Calculated properties

| Formula | Symmetry | System | Method | Remark | Substitution energy E_sub [eV] |
|---|---|---|---|---|---|
| Sc2GaInN4 | P3m1, trigonal | tin atom occupying a gallium lattice site, substitution level 1/4 | PBEsol | doubtful | 1.5 |